formula & space group & case & functional & remark & result & experimental value \\
\hline
Pt3Mo & Pmmn & under biaxial strain of -0.8% in the (100) plane & DFT-r2SCAN & - & lattice constant a 4.598 Å; lattice constant b 5.437 Å; lattice constant c 4.816 Å; density 18.79 g/cm³; mean distance to the nearest neighbour 2.714 Å; shortest distance from Pt to its first shell of neighbours 2.712 Å & - \\
BaCsP & P4/nmm & - & DFT-r2SCAN & - & lattice constant a 5.678 Å; lattice constant c 8.130 Å; density 3.816 g/cm³; mean distance to the nearest neighbour 3.426 Å & - \\
Fe5Ti & F-43m & at 5 GPa & DFT-r2SCAN & doubtful & lattice constant a 6.678 Å; density 7.294 g/cm³; mean distance to the nearest neighbour 2.493 Å; mean distance from the Ti site to its 16 nearest neighbours 2.800 Å & - \\
SrMg2P2O8 & R-3 & - & DFT-r2SCAN & - & lattice constant a 4.823 Å; lattice constant c 21.78 Å; density 3.704 g/cm³; mean distance to the nearest neighbour 1.714 Å & - \\
Ti2Mo & C2/m & - & DFT-r2SCAN & - & lattice constant a 4.539 Å; lattice constant b 4.560 Å; lattice constant c 5.110 Å; density 6.472 g/cm³; mean distance to the nearest neighbour 2.543 Å; β of the conventional cell 111.6 ° & - \\
CuRuBa2N & P4/mmm & - & DFT-PBEsol & - & lattice constant a 5.618 Å; lattice constant c 3.758 Å; density 6.346 g/cm³; mean distance to the nearest neighbour 2.551 Å & - \\
AlB3N4 & P-4m2 & under biaxial strain of +3.6% in the (001) plane & DFT-r2SCAN & - & lattice constant a 2.767 Å; lattice constant c 7.618 Å; density 3.287 g/cm³; mean distance to the nearest neighbour 1.657 Å; shortest distance from Al to its first shell of neighbours 1.829 Å; longest distance from Al to its first shell of neighbours 1.829 Å & - \\
Nb2S & P4/nmm & +1% uniaxial strain along [110] & r2SCAN+D3(BJ) & - & lattice constant a 3.345 Å; lattice constant c 9.108 Å; density 7.101 g/cm³; mean distance to the nearest neighbour 2.556 Å; shortest distance from Nb to its first shell of neighbours 2.516 Å; longest distance from Nb to its first shell of neighbours 3.345 Å & - \\
MgSiS3 & R-3 & - & DFT-r2SCAN & - & lattice constant a 6.018 Å; lattice constant c 17.06 Å; density 2.767 g/cm³; mean distance to the nearest neighbour 2.346 Å; mean distance from Mg to its 6 nearest neighbours 2.589 Å & - \\
Zr3S3Se2Te & Cm & - & r2SCAN+D3(BJ) & - & lattice constant a 19.49 Å; lattice constant b 3.761 Å; lattice constant c 6.250 Å; density 4.754 g/cm³; mean distance to the nearest neighbour 2.614 Å; β of the conventional cell 92.59 ° & - \\
RuTi5 & Cmmm & uniaxial [100] strain of +3% & DFT-r2SCAN & - & lattice constant a 4.660 Å; lattice constant b 13.84 Å; lattice constant c 3.069 Å; density 5.712 g/cm³; mean distance to the nearest neighbour 2.672 Å; shortest distance from Ru to its first shell of neighbours 2.528 Å & - \\
W3Si4 & I4/mmm & - & DFT-r2SCAN & - & lattice constant a 3.182 Å; lattice constant c 19.00 Å; density 11.46 g/cm³; mean distance to the nearest neighbour 2.576 Å & - \\
ScNbS4 & P2/c & - & DFT-HSE06 & - & lattice constant a 5.745 Å; lattice constant b 7.114 Å; lattice constant c 6.220 Å; density 3.477 g/cm³; mean distance to the nearest neighbour 2.413 Å; β of the conventional cell 91.30 ° & - \\
Al4SiC4 & P63mc & uniaxial [1-100] strain of +1% & DFT-HSE06 & - & lattice constant a 3.293 Å; lattice constant c 21.65 Å; density 3.027 g/cm³; mean distance to the nearest neighbour 1.935 Å; shortest distance from Al to its first shell of neighbours 1.907 Å; longest distance from Al to its first shell of neighbours 2.166 Å & unstrained Al4SiC4 (hexagonal, P63mc): density = 3.03 g/cm³; unstrained Al4SiC4 (8H, P63mc): a = 3.277, c = 21.676 Å (X-ray diffraction) \\
ordered SrMgSi0.5Ge0.5 & P4mm & uniaxial [110] strain of -1.5% & DFT-r2SCAN & - & lattice constant a 4.513 Å; lattice constant c 7.594 Å; density 3.485 g/cm³; mean distance to the nearest neighbour 2.963 Å; shortest distance from Sr to its first shell of neighbours 3.296 Å; longest distance from Sr to its first shell of neighbours 3.439 Å & - \\
zinc-blende BSb & - & - & DFT-r2SCAN & - & lattice constant a 5.257 Å; density 6.062 g/cm³; mean distance to the nearest neighbour 2.276 Å; mean distance from Sb to its 4 nearest neighbours 2.276 Å & - \\
cubic perovskite SrSiO3 & - & at 10 GPa & DFT-r2SCAN & - & lattice constant a 3.609 Å; density 5.782 g/cm³; mean distance to the nearest neighbour 1.954 Å; shortest distance from Sr to its first shell of neighbours 2.552 Å; longest distance from Sr to its first shell of neighbours 2.552 Å; change in volume -3.923 % & SrSiO3 (monoclinic, C2/c) at ambient pressure: density = 3.65 g/cm³ \\
Cd7S5Te2 & R3m & - & DFT-r2SCAN & - & lattice constant a 4.288 Å; lattice constant c 73.78 Å; density 5.099 g/cm³; mean distance to the nearest neighbour 2.581 Å & - \\
PdCuP & F-43m & - & DFT-r2SCAN & - & lattice constant a 5.583 Å; density 7.670 g/cm³; mean distance to the nearest neighbour 2.417 Å & - \\
AlZnRhIr & F-43m & - & DFT-r2SCAN & - & lattice constant a 5.975 Å; density 12.07 g/cm³; mean distance to the nearest neighbour 2.587 Å; shortest distance from Al to its first shell of neighbours 2.587 Å; longest distance from Al to its first shell of neighbours 2.587 Å & - \\
RhLiF4 & Cmmm & uniaxial [010] strain of +1.2% & DFT-HSE06 & - & lattice constant a 6.451 Å; lattice constant b 7.128 Å; lattice constant c 3.035 Å; density 4.422 g/cm³; mean distance to the nearest neighbour 1.970 Å; shortest distance from F to its first shell of neighbours 1.955 Å & - \\
InZnAsSe & R3m & under biaxial strain of -0.5% in the (0001) plane & DFT-HSE06 & - & lattice constant a 4.180 Å; lattice constant c 20.47 Å; density 5.372 g/cm³; mean distance to the nearest neighbour 2.504 Å; shortest distance from As to its first shell of neighbours 2.446 Å; longest distance from As to its first shell of neighbours 2.577 Å & - \\
NiRh2Ta & P4/mmm & - & DFT-r2SCAN & - & lattice constant a 3.854 Å; lattice constant c 3.688 Å; density 13.50 g/cm³; mean distance to the nearest neighbour 2.667 Å & - \\
WTe2 & P-6m2 & - & r2SCAN+rVV10 & - & lattice constant a 3.535 Å; lattice constant c 7.843 Å; density 8.590 g/cm³; mean distance to the nearest neighbour 2.722 Å; mean distance from W to its 6 nearest neighbours 2.722 Å & WTe2 (Pmn21): density = 9.43 g/cm³ \\